ωB97M-V//r2SCAN+rVV10 gives the reaction O-Hf(C5H5)(NMe2)2* + H2 → O-HfH(C5H5)(NMe2)* + HNMe2 (co-reactant's ligand exchange; following O-H* + HfCp(NMe2)3 → O-Hf(C5H5)(NMe2)2* + HNMe2; the grafted Hf is bonded to one O of the surface) on hydroxylated (101) surface of α-cristobalite SiO2, 4.9 OH nm⁻², all single silanols (1.63 nm² surface cell) (remark: r2SCAN+rVV10 missed its lab check on barriers; a lower path may exist) an Ea (relative to the adsorbed state) of 1.14 eV and a ΔE‡ measured from the infinitely separated reactants of 1.08 eV.